r2SCAN+rVV10 predicts that In2Ga2SSe3 (space group P3m1) has a computed E_g of 0.83 eV.